Computed values

lone Mn ad-atom on V(110); transition-state theory on r2SCAN+rVV10 with PBEsol's prefactor (remark: this method missed its lab check on barriers; functionals disagree on its spin; the slab's magnetism may be an artefact; only a scale, as the barrier is under 3 kT); k_hop per path along the easiest direction (T = 400 °C) 1.6e+11 s⁻¹
single zirconium adatom on a bare AlN(10-10) surface; transition-state theory on rev-vdW-DF2 with r2SCAN+rVV10's prefactor (remark: the same calculation in r2SCAN+rVV10 missed its lab check on barriers); k_hop per path along the easiest direction (T = 25 °C) 5.4e-05 s⁻¹; k_hop per path along the easiest direction (T = 100 °C) 0.15 s⁻¹; k_hop per path along the easiest direction (T = 250 °C) 1300 s⁻¹; k_hop per path along the easiest direction (T = 400 °C) 200000 s⁻¹
lone Co adatom on the Zr-alloyed Al(111) surface, with Zr in 25% of top-layer sites; transition-state theory on RPBE with r2SCAN+rVV10's prefactor (remark: not checked against measurements; the adatom is metastable, as it's lower once it enters or rearranges the surface; functionals disagree on its spin; the added element's arrangement is assumed); k_hop per path along the easiest direction (T = 25 °C) 4.6e+06 s⁻¹; k_hop per path along the easiest direction (T = 100 °C) 7.7e+07 s⁻¹; k_hop per path along the easiest direction (T = 250 °C) 1.9e+09 s⁻¹; k_hop per path along the easiest direction (T = 400 °C) 1.2e+10 s⁻¹
single chlorine adatom on a bare ZrN(100) surface; transition-state theory on rev-vdW-DF2 with r2SCAN+rVV10's prefactor (remark: the same calculation in r2SCAN+rVV10 missed its lab check on barriers; the saddle is unconfirmed; the program warned about an electronic state); k_hop per path along the easiest direction (T = 25 °C) 1.7e+09 s⁻¹; k_hop per path along the easiest direction (T = 100 °C) 6.4e+09 s⁻¹; k_hop per path along the easiest direction (T = 250 °C) 3e+10 s⁻¹
a single Al adatom on Cu(110) under 3% of biaxial compression; transition-state theory on PBEsol with r2SCAN+rVV10's prefactor (remark: not checked against measurements; the adatom is metastable, as it's lower once it enters or rearranges the surface; the prefactor is assumed, and may be tenfold off; only a scale, as the barrier is under 3 kT); k_hop per path along the easiest direction (T = 400 °C) 5.7e+11 s⁻¹
lone F ad-atom on Pt(100); transition-state theory on RPBE with r2SCAN+rVV10's prefactor (remark: the same calculation in r2SCAN+rVV10 missed its lab check on barriers); k_hop per path along the easiest direction (T = 25 °C) 2.4e+11 s⁻¹
a single Bi adatom on Ta(100); transition-state theory on PBEsol with r2SCAN+rVV10's prefactor (remark: the same calculation in r2SCAN+rVV10 missed its lab check on barriers); k_hop per path along the easiest direction (T = 25 °C) 2.3e-17 s⁻¹; k_hop per path along the easiest direction (T = 100 °C) 1.7e-11 s⁻¹; k_hop per path along the easiest direction (T = 250 °C) 7.9e-05 s⁻¹; k_hop per path along the easiest direction (T = 400 °C) 0.40 s⁻¹
a single Zn adatom on Ir(111); transition-state theory on RPBE with r2SCAN+rVV10's prefactor (remark: the same calculation in r2SCAN+rVV10 missed its lab check on barriers; only a scale, as the barrier is under 3 kT); k_hop per path along the easiest direction (T = 250 °C) 2.2e+11 s⁻¹; k_hop per path along the easiest direction (T = 400 °C) 3.6e+11 s⁻¹